First-principles data

Within r2SCAN + harmonic transition-state theory, a regular Al-O bond near the interface of Al2SiO5 on GaN(0001) (1.1 Å into the amorphous Al2SiO5 from interface 2, the N face, (000-1), of GaN against Al2SiO5, total charge 0, reaction: Al-O + H2 → Al-H + H-O) (remark: one path at one site in one model; the bonds that change differ from those named; the products have a lower arrangement; only H's modes are counted, with one too many at the saddle; no tunnelling; not checked against measurements) is found to have a k_r,H/k_r,D at 125 °C of 1.0 and a k_r,H/k_r,D at 400 °C of 1.0.